First-principles data

Formula & Space group & System & Functional & Remark & Net magnetic moment [μB/atom] \\
\hline
Hf1 Mn1 Sb2 & P3̄m1 & (101̄0) facet, t_film = 3.4 Å & r2SCAN & - & 0.73 \\
Fe3 Pd5 & P4/mmm & (110) facet, t_film = 3.8 Å & PBEsol & - & 1.42 \\
Fe3 Ge2 & R3̄m & (101̄1) facet, t_film = 12.5 Å & PBEsol & - & 1.01 \\
double perovskite MgLa₂RhO₆ & - & (010) facet, t_film = 5.6 Å & HSE06 & - & 0.10 \\
Fe1 Pt2 V1 & Pmmn & (100) facet, t_film = 4.3 Å & PBEsol & doubtful & 0.42 \\
Cr1 O4 Sn1 & I4̄m2 & (100) facet, t_film = 7.6 Å & PBEsol & - & 0.33 \\
Rb2VF2Cl4 & C2/m & (110) surface, 22.4 Å film & HSE06 & - & 0.11 \\
Hg1 Ti1 & P4/mmm & - & WC & doubtful & 0.36 \\